DFT results

1. tetragonal ScSnSe2I in I-4m2: DFT (LDA) calculated energy band gap 0.52 eV
2. trigonal Ba2ZrTiSe6 in P-3m1: PET-OMAD-S (machine-learned potential) c11 76.00 GPa, c12 29.87 GPa, c13 15.10 GPa, c33 82.76 GPa, c44 -4.64 GPa
3. vacancy-ordered double perovskite Cs2SnCl6, +2.4% biaxial strain in the (001) plane, other dimensions held: DFT-r2SCAN (remark: doubtful) orientationally averaged effective hole mass (harmonic average) 2.139 mₑ
4. orthorhombic Ni2GaSb in Pmn2_1, +1.2% biaxial strain in the (001) plane: DFT-r2SCAN DOS within ~0.2 eV of EF 0.288 states/eV per atom
5. monoclinic Al2TaNbO8 in Cm: WC vt (polycrystal) 3.846 km/s, elastic Debye temperature θD 561.9 K
6. antifluorite Li2Se in Fm-3m: DFT-PBEsol me* 0.37 mₑ
7. rhombohedral PbZnTe2 in R3m: DFT-PBE me* 0.42 mₑ
8. monoclinic ScInGa2Al2N6 in Cm, -0.5% biaxial strain in the (100) plane: DFT-r2SCAN average volume per atom 12.2 Å^3/atom